| compound | case | method | bond angle θ(C-H-Be) [deg] |
|---|---|---|---|
| cubic diamond (C) | (Hᵢ–Be_C) defect complex, charge -1, Cs symmetry, atom: the defect's H, with 1 C and 1 Be as neighbours | r²SCAN | 106 |